According to r2SCAN, from the optical spectrum, double perovskite MoO6Sr2Ti (No. 225) has a free-carrier plasma energy of 2.45 eV.